We ran r²SCAN+rVV10 on hexagonal C(0001)/hexagonal BN(0001) (remark: this method failed a lab check: work of separation) and found that its work of separation is 0.42 J/m^2.
We ran r2SCAN on the YNi3/c-BN(001) contact and found that its interfacial energy is 3.46 J/m^2.
We ran r2SCAN on the Si0.75Ge0.25/Si(110) heterostructure with an interfacial Ge or Si atom replaced by Ga (at a coverage of 1.19 × 10¹⁴ atoms cm⁻²) (remark: the alloy is an ordered stand-in) and found that its interfacial segregation energy (Si bulk reference) is -0.13 eV, its impurity segregation energy (interface minus bulk Si0.75Ge0.25) is 0.01 eV and its energy to move the dopant from the silicon interior to the Si0.75Ge0.25 interior is -0.14 eV.
We ran r²SCAN+rVV10 with HSE06 band edges on orthorhombic PbZrO3(001) grown on cubic AlP(100) and found that its valence band discontinuity ΔEv (positive if higher in PbZrO3) is -1.83 eV and its conduction band discontinuity ΔEc (positive if higher in PbZrO3) is -0.56 eV.